When SrLaFeMoO$_{6}$ (P2$_{1}$/m) is calculated with r²SCAN+U, the maximum magnetic moment on an individual atom is 3.96 μ_B, the saturation magnetization is 0.00 T and the energy advantage of parallel spin alignment over the best alternative arrangement is -125 meV per magnetic atom.